First-principles data

[r2SCAN on HSE06 geometries] C [Fd-3m], O on C's site next to S on C's site, charge +1, spin 1/2, about Cs symmetry, nucleus: C with 4 C at 1.50 to 1.56 Å, 1.5 Å from the atom with the most spin (remark: in a test radical the isotropic part was over 25% off the all-electron value): isotropic ¹³C hyperfine coupling constant = -17.5 MHz, anisotropic ¹³C HFC A_aniso (A∥ = A_iso + 2A_aniso) = 0.80 MHz
[HSE06 hybrid DFT] 4H-SiC [P63mc], B on Si's site next to Cl on C's site, 4H polytype, charge -1, spin 1/2, on the hexagonal site of C and the quasi-cubic site of Si, about C1 symmetry, nucleus: C with 4 Si at 1.83 to 1.89 Å, 1.83 Å from the atom with the most spin: isotropic ¹³C hyperfine coupling constant = 32.8 MHz, anisotropic ¹³C HFC A_aniso (A∥ = A_iso + 2A_aniso) = 1.98 MHz, spin density integrated over the atom's Voronoi cell = 0.032 electrons, s-orbital spin population in the atom's PAW sphere = 0.004 electrons, p-orbital spin population in the atom's PAW sphere = 0.005 electrons